{"compound": "amorphous SiO2 with 4.1 OH per nm²", "system": "band of the symmetric Hf-O stretch of OH bonded to Hf (mixed with the motion of the slab's own bonds; one mode per cell) at the reacting site before the step O-H* + O-Hf(OH)3* → (O)2Hf(OH)2* + H2O (earlier: HfCl4 binds at O-H and loses Cl as HCl, then H2O replaces the grafted group's Cl with OH, releasing HCl (three times)), 1.5 nm² cell", "method": "DFT-PBEsol", "remark": "not checked against measurements; one small patch, and a learned potential made the glass; less sure, as it couples to atoms that were held", "infrared intensity (per cell, field normal to the surface) [km/mol]": 11}